Simulation summary

rutile vanadium dioxide, substitutional Cl impurity at the O site (Cl_O), site fraction 1/16 / DFT (PBEsol) / density of states within about 0.4 eV of the Fermi energy: 0.520 states/eV per atom / spin polarisation in the vicinity of the Fermi level: 58.90 % / total magnetic moment per cell: 6.998 μ_B / max. atomic spin moment m_s: 0.903 μ_B
TaMoSSe3 (P3m1), P substituting for Se (site 2 of 3), 8.33% P / PBE+D3(BJ) / density of states within about 0.4 eV of the Fermi energy: 0.389 states/eV per atom
tetragonal Ti2Nb2C3N (I4/mmm) / DFT (PBE) / density of states within about 0.4 eV of the Fermi energy: 0.324 states/eV per atom
cubic Co3NiSi8 (Pm-3m), neutral Co vacancy defect (v_Co), periodic cell with 24 atoms / DFT (PBE) / density of states within about 0.4 eV of the Fermi energy: 0.263 states/eV per atom
tetragonal Fe3Ga (P4/mmm), at a (001) biaxial strain of -0.75% / DFT (PBEsol) / density of states within about 0.4 eV of the Fermi energy: 0.647 states/eV per atom / spin polarisation in the vicinity of the Fermi level: -20.17 % / max. atomic spin moment m_s: 2.316 μ_B [experimental value: unstrained Fe3Ga (Fm-3m): ordered moment = 2.18 μB (for Fe, 298 K, site D)]
hexagonal trivanadium tetrasulfide (V3S4) (P6_3/m) / vdW-DF / density of states within about 0.4 eV of the Fermi energy: 0.584 states/eV per atom
tetragonal LiCoAs (P4/nmm), neutral Co vacancy defect (v_Co), periodic cell with 24 atoms / SCAN (remark: doubtful) / density of states within about 0.4 eV of the Fermi energy: 0.508 states/eV per atom
hexagonal W6MoN7 (P-6m2), substitutional Cl impurity at the N site (Cl_N) (site 2 of 4), 4.76% Cl-doped / DFT (PBEsol) / density of states within about 0.4 eV of the Fermi energy: 0.505 states/eV per atom
monoclinic Zr2NbMoC4 (C2/m) / DFT (PBE) / density of states within about 0.4 eV of the Fermi energy: 0.358 states/eV per atom
YSc4N5 (I4/mmm), neutral Y vacancy, 50-atom cell / DFT (PBEsol) / density of states within about 0.4 eV of the Fermi energy: 0.215 states/eV per atom
Ge2SiC (P-4m2), Sb substituting for Ge, 1 in 16 / rev-vdW-DF2 / density of states within about 0.4 eV of the Fermi energy: 0.130 states/eV per atom
La3Si2 (P4/mbm), As substituting for Si, 1 in 12 / DFT (PBEsol) / density of states within about 0.4 eV of the Fermi energy: 0.983 states/eV per atom